According to r²SCAN+rVV10, C8H9NO4S (P-1) has a formation energy of -0.39 eV per atom.
According to r²SCAN+U, Cs3AcNp2O9 (P-3m1, no. 164) has a net magnetic moment of 0.00 μB per atom.
At the r²SCAN+SOC level, CsNi2Se3 (P-3m1, no. 164) shows a valence spin splitting of 0.00 meV, a valence spin splitting coefficient α of 0.00 eV Å, a conduction spin splitting of 0.00 meV and a conduction spin splitting coefficient α of 0.00 eV Å.
According to HSE06, CaV(CO3)2 (R-3) has a theoretical least direct gap of 3.85 eV.